First-principles data

crystal	space group	functional	result
Zn3Ti2Zr4C3	C2/c	DFT (r2SCAN)	number of electrons in occupied 4d states per Zr atom 3.1; mean energy of the filled zirconium 4d states measured from the Fermi level -2.27 eV; number of electrons in occupied 3d states per Ti atom 2.8; mean energy of the filled titanium 3d states measured from the Fermi level -1.97 eV; number of electrons in occupied 3d states per Zn atom 9.9; mean energy of the filled zinc 3d states measured from the Fermi level -6.98 eV
Sn4Cu8Ca3	P63mc	DFT (r2SCAN)	number of electrons in occupied 3d states per Cu atom 9.8; mean energy of the filled copper 3d states measured from the Fermi level -3.16 eV; number of electrons in occupied 5s states per Sn atom 1.6; mean energy of the filled tin 5s states measured from the Fermi level -7.77 eV; number of electrons in occupied 5p states per Sn atom 3.8; mean energy of the filled tin 5p states measured from the Fermi level -2.77 eV
Au4YLa3	P4/mmm	DFT (r2SCAN)	number of electrons in occupied 5d states per La atom 2.2; mean energy of the filled lanthanum 5d states measured from the Fermi level -2.36 eV; number of electrons in occupied 4f states per La atom 0.2; mean energy of the filled lanthanum 4f states measured from the Fermi level -1.99 eV; number of electrons in occupied 4d states per Y atom 2.0; mean energy of the filled yttrium 4d states measured from the Fermi level -2.65 eV
Mo4ThK4O16	I41/a	DFT (r2SCAN)	number of electrons in occupied 4d states per Mo atom 3.4; Mo 4d-band center vs. VBM (occupied states) -3.25 eV; number of electrons in occupied 2p states per O atom 4.8; O 2p-band center vs. VBM (occupied states) -1.56 eV
Pt2Ru2Ni	I4/mmm	DFT (r2SCAN)	number of electrons in occupied 3d states per Ni atom 8.7; mean energy of the filled nickel 3d states measured from the Fermi level -2.07 eV; number of electrons in occupied 4d states per Ru atom 7.1; mean energy of the filled ruthenium 4d states measured from the Fermi level -3.21 eV; number of electrons in occupied 5d states per Pt atom 8.9; mean energy of the filled platinum 5d states measured from the Fermi level -3.85 eV
TiNb3S6	P6322	DFT (r2SCAN)	number of electrons in occupied 3d states per Ti atom 2.7; mean energy of the filled titanium 3d states measured from the Fermi level -2.95 eV; number of electrons in occupied 4d states per Nb atom 4.2; number of electrons in occupied 3p states per S atom 4.5; mean energy of the filled sulfur 3p states measured from the Fermi level -4.57 eV
AuK2AsI6	R3	r2SCAN+rVV10	number of electrons in occupied 3p states per K atom 6.0; K 3p-band center vs. VBM (occupied states) -13.28 eV; number of electrons in occupied 5d states per Au atom 9.8; Au 5d-band center vs. VBM (occupied states) -2.55 eV; number of electrons in occupied 4s states per As atom 2.0; As 4s-band center vs. VBM (occupied states) -10.22 eV
Li6CuCl8	I4/mmm	r2SCAN+U	number of electrons in occupied 3d states per Cu atom 9.3; Cu 3d-band center vs. VBM (occupied states) -3.50 eV; number of electrons in occupied 3p states per Cl atom 5.7; Cl 3p-band center vs. VBM (occupied states) -1.99 eV
Eu2GeO5	C2/c	DFT (r2SCAN)	number of electrons in occupied 4p states per Ge atom 1.0; Ge 4p-band center vs. VBM (occupied states) -4.18 eV; number of electrons in occupied 2p states per O atom 4.9; O 2p-band center vs. VBM (occupied states) -2.35 eV
ZnIr4Sr2Ge3	P-4m2	DFT (r2SCAN)	number of electrons in occupied 4p states per Ge atom 3.0; mean energy of the filled germanium 4p states measured from the Fermi level -3.99 eV
CuNiSc2	P4/mmm	DFT (r2SCAN)	number of electrons in occupied 3d states per Sc atom 2.0; mean energy of the filled scandium 3d states measured from the Fermi level -2.03 eV; number of electrons in occupied 3d states per Ni atom 8.9; mean energy of the filled nickel 3d states measured from the Fermi level -1.99 eV; number of electrons in occupied 3d states per Cu atom 9.7; mean energy of the filled copper 3d states measured from the Fermi level -3.49 eV
C14H18N12NiO8	P-1	r2SCAN+rVV10	number of electrons in occupied 3d states per Ni atom 8.3; Ni 3d-band center vs. VBM (occupied states) -1.28 eV; number of electrons in occupied 2p states per C atom 2.4; C 2p-band center vs. VBM (occupied states) -6.02 eV; number of electrons in occupied 2p states per O atom 4.9; O 2p-band center vs. VBM (occupied states) -4.02 eV